First-principles data

With PBE+D3, we obtain for Ga2AsN (space group P-4m2) an energy of mixing from GaAs and GaN in the F-43m structure of 294.4 meV/atom.